Calculated properties

| Compound | Space group | Case | Functional | Remark | net p-electron spin within the atom's projector augmented-wave sphere [electrons] |
|---|---|---|---|---|---|
| α-quartz silicon(IV) oxide | #154 | Ge–C defect pair (Ge_Si–C_O), charge 0, spin 1, about C1 symmetry, nucleus: O with 2 Si at 1.61 Å, 3.22 Å from the atom with the most spin | HSE06 | - | 0.007 |
| baddeleyite-type hafnium(IV) oxide | - | vacancy–Si defect pair (Vac_Hf–Si_Hf), charge -3, spin 1/2, about C1 symmetry, nucleus: O with 4 Hf at 2.13 to 2.24 Å, 2.75 Å from the atom with the most spin | HSE06 | - | 0.014 |
| α-aluminum(III) oxide | - | H–Si defect pair (Hᵢ–Si_Al), charge +1, spin 1/2, about C1 symmetry, nucleus: O with 4 Al at 1.85 to 2.00 Å and 1 H at 2.03 Å, 2.03 Å from the atom with the most spin | HSE06 | this charge is never the stable one | 0.045 |